Within r2SCAN with HSE06 band edges + a polaron self-interaction correction, K on Al's site in MgAl2O4 spinel (Fd-3m) (in the growth that favours it most, with chemical potentials relative to the elements of -2.28 eV for K and -6.77 eV for Al) (remark: not converged with the cell's size; not checked against measurements) is found to have an E_form at the VBM (q = -1) of 8.25 eV. Boron incorporated on the selenium sublattice in ordered Mg0.125Zn0.875Se (No. 216) (an ordered alloy, on the 16e site with 4 Zn neighbours at a mean 2.47 Å, with the pure elements as reservoirs) was studied in HSE06 (remark: not checked against measurements), where its E_form at the VBM (q = -2) equals 9.47 eV.